First-principles data

When the Ca-Au-Li compound CaAuLi in Imm2, orthorhombic is calculated with DFT (r2SCAN), the density of states within about 0.2 eV of the Fermi level is 0.457 states/eV per atom.
We ran DFT-PBEsol on ordered WSi<sub>0.5</sub>Ge<sub>1.5</sub> in C2, monoclinic and found that its density of states within about 0.2 eV of the Fermi level is 0.424 states/eV per atom, its shear modulus (Hill average) is 93.69 GPa, its Young's modulus (Hill average) is 242.9 GPa, its Drude plasma energy (mean over directions) is 3.758 eV, its resistivity times mean free path, ρλ (mean over directions) is 16.70 10⁻¹⁶ Ω m² and its Poisson's ratio (Hill average) is 0.296.